DFT results

Zr<sub>4</sub>InTe<sub>8</sub> (space group R-3m, no. 166) / Ziman's formula (on r2SCAN's electron-phonon coupling, with PBEsol's spin-orbit correction) / temperature coefficient of the phonon-limited resistivity at 300 K (r2SCAN, with any spin-orbit correction) 0.346 % per K
AuSc<sub>3</sub>N (space group Imma, no. 74) / Ziman's formula (on r2SCAN's electron-phonon coupling, with PBEsol's spin-orbit correction) / temperature coefficient of the phonon-limited resistivity at 300 K (r2SCAN, with any spin-orbit correction) 0.377 % per K
Ac<sub>3</sub>NaSe<sub>4</sub> (space group Cmmm, no. 65), spin-orbit: if heavy / Ziman's formula (on r2SCAN's electron-phonon coupling, with PBEsol's spin-orbit correction) / temperature coefficient of the phonon-limited resistivity at 300 K (r2SCAN, with any spin-orbit correction) 0.342 % per K
Al<sub>3</sub>Zr<sub>12</sub>Hf (space group P4/mmm, no. 123) / Ziman's formula (on r2SCAN's electron-phonon coupling, with PBEsol's spin-orbit correction) / temperature coefficient of the phonon-limited resistivity at 300 K (r2SCAN, with any spin-orbit correction) 0.355 % per K
AuI2 (space group C2/m) / Ziman's formula (on r2SCAN's electron-phonon coupling, with PBEsol's spin-orbit correction) / temperature coefficient of the phonon-limited resistivity at 300 K (r2SCAN, with any spin-orbit correction) 0.339 % per K
LaTe (space group P63/mmc), spin-orbit: if heavy / Ziman's formula (on r2SCAN's electron-phonon coupling, with PBEsol's spin-orbit correction) / temperature coefficient of the phonon-limited resistivity at 300 K (r2SCAN, with any spin-orbit correction) 0.343 % per K
IrYGe (space group Pnma, no. 62) / Ziman's formula (on r2SCAN's electron-phonon coupling, with PBEsol's spin-orbit correction) / temperature coefficient of the phonon-limited resistivity at 300 K (r2SCAN, with any spin-orbit correction) 0.354 % per K
PtGe2 (space group Fm-3m), spin-orbit: if heavy / Ziman's formula (on r2SCAN's electron-phonon coupling, with PBEsol's spin-orbit correction) / temperature coefficient of the phonon-limited resistivity at 300 K (r2SCAN, with any spin-orbit correction) 0.348 % per K
Hf2Ti3C4 (space group C2/m), spin-orbit: if heavy / Ziman's formula (on r2SCAN's electron-phonon coupling, with PBEsol's spin-orbit correction) / temperature coefficient of the phonon-limited resistivity at 300 K (r2SCAN, with any spin-orbit correction) 0.488 % per K
rock-salt YBi (space group Fm-3m) / Ziman's formula (on r2SCAN's electron-phonon coupling, with PBEsol's spin-orbit correction) / temperature coefficient of the phonon-limited resistivity at 300 K (r2SCAN, with any spin-orbit correction) 0.351 % per K
ThZr4 (space group I4/m) / Ziman's formula (on r2SCAN's electron-phonon coupling, with PBEsol's spin-orbit correction) / temperature coefficient of the phonon-limited resistivity at 300 K (r2SCAN, with any spin-orbit correction) 0.347 % per K
AlNbHf<sub>2</sub> (space group P4/mmm, no. 123), spin-orbit: if heavy / Ziman's formula (on r2SCAN's electron-phonon coupling, with PBEsol's spin-orbit correction) / temperature coefficient of the phonon-limited resistivity at 300 K (r2SCAN, with any spin-orbit correction) 0.351 % per K
SnPtMgLi (space group F-43m, no. 216) / Ziman's formula (on r2SCAN's electron-phonon coupling, with PBEsol's spin-orbit correction) / temperature coefficient of the phonon-limited resistivity at 300 K (r2SCAN, with any spin-orbit correction) 0.359 % per K
Sc<sub>4</sub>BiTe<sub>3</sub> (space group R3m, no. 160), spin-orbit: if heavy / Ziman's formula (on r2SCAN's electron-phonon coupling, with PBEsol's spin-orbit correction) / temperature coefficient of the phonon-limited resistivity at 300 K (r2SCAN, with any spin-orbit correction) 0.356 % per K
Ga<sub>3</sub>Ta<sub>5</sub> (space group I4/mcm, no. 140) / Ziman's formula (on r2SCAN's electron-phonon coupling, with PBEsol's spin-orbit correction) / temperature coefficient of the phonon-limited resistivity at 300 K (r2SCAN, with any spin-orbit correction) 0.352 % per K
Nb<sub>6</sub>Ta<sub>5</sub>Hf (space group Immm, no. 71) / Ziman's formula (on r2SCAN's electron-phonon coupling, with PBEsol's spin-orbit correction) / temperature coefficient of the phonon-limited resistivity at 300 K (r2SCAN, with any spin-orbit correction) 0.351 % per K
ScTiNi2Sn2 (space group R3m) / Ziman's formula (on r2SCAN's electron-phonon coupling, with PBEsol's spin-orbit correction) / temperature coefficient of the phonon-limited resistivity at 300 K (r2SCAN, with any spin-orbit correction) 0.372 % per K
Sn<sub>3</sub>Rh<sub>4</sub>As (space group R3, no. 146), spin-orbit: if heavy / Ziman's formula (on r2SCAN's electron-phonon coupling, with PBEsol's spin-orbit correction) / temperature coefficient of the phonon-limited resistivity at 300 K (r2SCAN, with any spin-orbit correction) 0.347 % per K
ZnPt<sub>3</sub>Sr<sub>2</sub>Si<sub>4</sub> (space group P-4m2, no. 115) / Ziman's formula (on r2SCAN's electron-phonon coupling, with PBEsol's spin-orbit correction) / temperature coefficient of the phonon-limited resistivity at 300 K (r2SCAN, with any spin-orbit correction) 0.363 % per K
GaPtCa (space group Pnma, no. 62) / Ziman's formula (on r2SCAN's electron-phonon coupling, with PBEsol's spin-orbit correction) / temperature coefficient of the phonon-limited resistivity at 300 K (r2SCAN, with any spin-orbit correction) 0.349 % per K
C15 W<sub>2</sub>Hf (space group Fd-3m, no. 227) / Ziman's formula (on r2SCAN's electron-phonon coupling, with PBEsol's spin-orbit correction) / temperature coefficient of the phonon-limited resistivity at 300 K (r2SCAN, with any spin-orbit correction) 0.363 % per K
Sc<sub>4</sub>GeTe<sub>3</sub> (space group C2/m, no. 12), spin-orbit: if heavy / Ziman's formula (on r2SCAN's electron-phonon coupling, with PBEsol's spin-orbit correction) / temperature coefficient of the phonon-limited resistivity at 300 K (r2SCAN, with any spin-orbit correction) 0.364 % per K
Th<sub>5</sub>GeAs<sub>4</sub> (space group Immm, no. 71) / Ziman's formula (on r2SCAN's electron-phonon coupling, with PBEsol's spin-orbit correction) / temperature coefficient of the phonon-limited resistivity at 300 K (r2SCAN, with any spin-orbit correction) 0.351 % per K
ReTi<sub>2</sub>B<sub>2</sub> (space group P4/mbm, no. 127) / Ziman's formula (on r2SCAN's electron-phonon coupling, with PBEsol's spin-orbit correction) / temperature coefficient of the phonon-limited resistivity at 300 K (r2SCAN, with any spin-orbit correction) 0.468 % per K